DFT results

formula  space group  method  remark  result
tetragonal Si3C2S2  P-4m2  r2SCAN+D4  -  formation energy ΔE_cp relative to the most competing phases 90 meV/atom
AlSn2NbO6  R3  r²SCAN  with spin-orbit coupling  formation energy ΔE_cp relative to the most competing phases 52 meV/atom
trigonal HfSnS4  P-3m1  HSE06+D3  -  formation energy ΔE_cp relative to the most competing phases 0 meV/atom
tetragonal Ta2B  I4/m  r²SCAN  -  formation energy ΔE_cp relative to the most competing phases 24 meV/atom; D(E_F) 0.45 per eV per atom
tetragonal RbBa2SiO4F  I4/mcm  r²SCAN  -  formation energy ΔE_cp relative to the most competing phases 37 meV/atom
orthorhombic Mg6NbO8  Pmma  r²SCAN  -  formation energy ΔE_cp relative to the most competing phases 53 meV/atom
CaLaSiI3  P-3m1  r²SCAN  -  formation energy ΔE_cp relative to the most competing phases 13 meV/atom
tetragonal Pd2Cu11Zn7  P4/mmm  r²SCAN  -  formation energy ΔE_cp relative to the most competing phases 16 meV/atom; D(E_F) 0.26 per eV per atom